hexagonal Ti3Ir2NiAl3 [P-62m], under biaxial strain of +1.5% in the (0001) plane
functional: r2SCAN+rVV10
mean atomic volume: 14.9 Å^3/atom